Computed values

Compound & Symmetry & Functional & Result \\
\hline
C10H9BrClNO2 & #4 & r2SCAN+rVV10 & mean Bader basin volume (C) 8.9 Å³; mean Bader basin volume (H) 5.5 Å³; mean Bader basin volume (O) 16.2 Å³; mean Bader basin volume (N) 13.6 Å³; mean Bader basin volume (Br) 34.6 Å³; mean Bader basin volume (Cl) 28.7 Å³ \\
PtIrBa6 & #148 & DFT (r2SCAN) & mean Bader basin volume (Ba) 47.9 Å³; mean Bader basin volume (Ir) 51.8 Å³; mean Bader basin volume (Pt) 51.1 Å³ \\